We ran LDA on r²SCAN+rVV10 geometries on an unsupported 8-cation-layer (011) slab cleaved from ferroelectric o-Hf0.5Zr0.5O2 (Pca21) (polar axis c, Hf and Zr in alternate planes, with 1 × (O replaced by NH) on each face per 37 Å² cell, faces named by its polarization as cut) (remark: not checked against measurements; the film left that phase as it relaxed, and what it became depends on the search; sensitive to the arrangement of H) and found that its vacuum level of the positively polarized surface relative to the negatively polarized surface is -0.03 eV.
We ran r²SCAN+rVV10 on an unsupported 8-cation-layer (011) slab cleaved from ferroelectric o-HfO2 (Pca21) (polar axis [001], adsorbed species: NH2⁻ (positive face) and H⁺ (negative face), 1 each per 37 Å²) (remark: not checked against measurements; sensitive to the arrangement of H) and found that its vacuum level of the positively polarized surface relative to the negatively polarized surface is 0.96 eV.
When an unsupported 8-cation-layer (011) slab cleaved from ferroelectric o-ZrO2 (Pca21) (polar along c, each face carrying 3 HCl per 38 Å² surface cell) is calculated with PBEsol on r²SCAN+rVV10 geometries (remark: not checked against measurements; it may have no barrier to the lower form; some molecules are loosely bound and turn easily; sensitive to the arrangement of H; only metastable), the vacuum level of the positively polarized surface relative to the negatively polarized surface is -1.06 eV.